First-principles data

RuCoNiPt2Al5 in Amm2 / DFT-PBEsol (remark: doubtful: it includes the strain energy of another functional's geometry) / alloy formation enthalpy from the Amm2 parent compounds RuCoNi3Al5 and RuCoPt3Al5: -3.872 meV per atom